DFT results

compound & case & theory & remark & quadrupole coupling C_Q of ¹⁷O [MHz] \\
\hline
InGaZnO4 in the amorphous state & O atom (bonded to 2 In, 1 Ga and 1 Zn; 3.46 Å from the defect) at an O vacancy (charge 0; the missing O was bonded to 1 Ga and 3 Zn; nearest metals Zn at 1.7 Å, Zn at 1.8 Å, Ga at 1.8 Å, Zn at 2.6 Å and In at 3.4 Å) & HSE06 on r2SCAN geometries & such values missed their lab check; a learned potential made the glass & 3.22 \\